First-principles data

isolated slab with 6 metal-atom layers built from bulk P42/nmc HfO2 in the (110) orientation, indexed on a 3.6 × 3.6 × 5.2 Å cell, with 1 × (O replaced by NH) on each face per 26 Å² cell by PBEsol on r²SCAN+rVV10 geometries (remark: not checked against measurements) => parent-crystal ΔE vs. bulk monoclinic (P21/c) 134.8 meV per cation